First-principles data

the gas-phase reaction Co(C5Me5)2 → Co(C5Me5) + C5Me5
functional: a collision-limit estimate on r²SCAN-D4//PBE0-D3(BJ)
remark: not checked against measurements; a ground state's spin is unsure
maximum possible log10 k∞ at 200 °C, k∞ in s⁻¹: -23.8
maximum possible log10 k∞ at 300 °C, k∞ in s⁻¹: -16.0
maximum possible log10 k∞ at 400 °C, k∞ in s⁻¹: -10.5

gas-phase reaction PMe2(OSiMe3) → PMe2 + OSiMe3
functional: a collision-limit estimate on ωB97M-V//PBE0-D3(BJ)
remark: not checked against measurements
maximum possible log10 k∞ at 200 °C, k∞ in s⁻¹: -26.8
maximum possible log10 k∞ at 300 °C, k∞ in s⁻¹: -18.7
maximum possible log10 k∞ at 400 °C, k∞ in s⁻¹: -13.0